DFT results

| compound | space group | system | functional | remark | result |
|---|---|---|---|---|---|
| AlGa$_7$P$_6$As$_2$ | Cmm2 | As-site Si (SiAs), 1/4 substitution | AK13 | doubtful | net magnetic moment of the simulation cell (spin only) 0.333 μB; maximum local spin moment 0.070 μB |
| MoCs$_2$F$_6$ | P$\bar{3}$m1 | Cs-site Ba (BaCs), 1/6 substitution | GGA-PBEsol | - | net magnetic moment of the simulation cell (spin only) 7 μB |
| Mn$_3$Ag$_3$Na$_3$Te$_5$S | P3 | large pair separation | r²SCAN | not the ground state | net magnetic moment of the simulation cell (spin only) 30 μB; maximum local spin moment 4.472 μB; E(pair) − E(isolated defects) -0.040 eV |
| VZnO$_3$ | Cmcm | O-site N (N$_{\mathrm{O}}$) (4-fold site), 1/18 substitution | GGA-PBEsol | - | net magnetic moment of the simulation cell (spin only) 5 μB; maximum local spin moment 0.744 μB |
| AlBAs$_2$ | P1 | As-site S (SAs) (site 6 of 6), 1/24 substitution | LDA | - | net magnetic moment of the simulation cell (spin only) 0.991 μB; maximum local spin moment 0.356 μB |
| Ba4SeTe3 | Pmmm | neutral Ba vacancy (site 3 of 3), 32-atom cell | HSE12 | doubtful | net magnetic moment of the simulation cell (spin only) 2 μB |
| orthorhombic SnSrO$_3$ | Pnma | Sr-site Ag (AgSr), 1/8 substitution | r²SCAN | - | net magnetic moment of the simulation cell (spin only) 1 μB; maximum local spin moment 0.368 μB |
| La2Sn2O7 | Fd-3m | Ba substituting for La, 1 in 8 | r²SCAN | doubtful: the moment doesn't fit the electron count, so bands are partly filled on this k-mesh | net magnetic moment of the simulation cell (spin only) 0.742 μB; maximum local spin moment 0.068 μB |
| Ca2AuO2Br | R-3m | neutral H interstitial, 24-atom cell | LDA | doubtful | net magnetic moment of the simulation cell (spin only) 0.334 μB; maximum local spin moment 0.064 μB |
| SrB$_2$PtO$_6$ | R$\bar{3}$ | B-site Ge (GeB), x_Ge = 7.14% | HISS | - | net magnetic moment of the simulation cell (spin only) 1 μB; maximum local spin moment 0.217 μB |
| Cd$_3$STe$_2$ | P3m1 | S-site Bi (BiS), 1/4 substitution | GGA-PBEsol | doubtful | net magnetic moment of the simulation cell (spin only) 0.222 μB; maximum local spin moment 0.048 μB |
| Al$_2$CaO$_4$ | P2$_1$/m | Al-site Be (BeAl) (site 2 of 2), 1/8 substitution | GGA-PBEsol | doubtful | net magnetic moment of the simulation cell (spin only) 0.303 μB; maximum local spin moment 0.083 μB |
| Bi$_2$MnMgS$_4$Cl$_2$ | C2/m | neutral H interstitial (H$_{\mathrm{i}}$), 30-atom supercell | r²SCAN | not the ground state | net magnetic moment of the simulation cell (spin only) 14 μB; maximum local spin moment 4.438 μB |
| MgZn6O7 | Imm2 | neutral Zn vacancy (site 1 of 3), 28-atom cell | GGA-PBEsol | doubtful: the moment doesn't fit the electron count, so bands are partly filled on this k-mesh | net magnetic moment of the simulation cell (spin only) 1.775 μB; maximum local spin moment 0.308 μB |
| wurtzite ZnSe | P63mc | Fe substituting for Zn, 5.56% Fe | HSE | - | net magnetic moment of the simulation cell (spin only) 4 μB; maximum local spin moment 3.523 μB |
| rutile MgF$_2$ | P4$_2$/mnm | F-site O (OF), x_O = 3.12% | GGA-PBEsol | - | net magnetic moment of the simulation cell (spin only) 1 μB; maximum local spin moment 0.779 μB |